Simulation summary

dielectric-dependent r2SCAN hybrid on r2SCAN geometries predicts that substitutional N on the As site at the As-core 90° Shockley partial in boron monoarsenide (BAs) (F-43m) (Burgers vector 1/6⟨112⟩, line along ⟨110⟩, glide plane (111), core structure: glide set, with the double-period reconstruction, one defect per 13.5 Å of line) (remark: the same calculation in r2SCAN missed its lab check in Si; includes the potential of a charged line, which depends on the cell) has a defect–dislocation binding energy (>0 attractive), Fermi level 46% up the band gap, core charge -2, bulk charge 0 of 2.83 eV.

r2SCAN+rVV10 with HSE06 band edges + a polaron self-interaction correction gives Bi at the Cd position in greenockite (cadmium monosulfide) (best-case growth conditions for incorporation, μ_Bi = 0 eV and μ_Cd = -0.81 eV with the elemental standard states as zero) (remark: not checked against measurements) a formation energy in the 0 charge state with the Fermi level at the valence band maximum of 1.46 eV.

r2SCAN+rVV10 predicts that a surface Re atom (bonded to 9 Re, and to C and Si of the adsorbate; 0.1 Å above the adsorbate-free surface's top heavy atom) beside the adsorbed product of the step SiMe3(NMe2) → SiMe3* + NMe2* on clean Re(0001) (adsorbate coverage of 0.95 per nm²) (remark: the product may have lower forms) has a smallest bond length d(Re–Re) of 2.67 angstrom, a Re-Re bond length (max) of 2.84 angstrom, a length of the Re-C bond to the adsorbed species of 2.63 angstrom and a length of the Re-Si bond to the adsorbed species of 2.65 angstrom.

PBEsol + Kubo-Greenwood gives fluorine atoms randomly occupying nitrogen lattice sites in tantalum heminitride (Ta2N) (P-3m1) (mean over directions with stationary atoms, defect-to-lattice-site ratio 12.1:100, or 36% of the nitrogen positions) (remark: the lattice partly rebuilt itself on relaxing; a cell changed shape, which a film might not allow) a residual (zero-temperature) resistivity of 173 micro-ohm cm and a residual resistivity per unit defect concentration of 14 μΩ cm per % of sites.